ZnTe (F-43m), (110) surface, 6.6 Å film by PBE => surface energy per unit area 0.3 J m⁻² [expt.: surface energy = 0.56 J/m² ((110) face, fracture energy, fracture experiments)]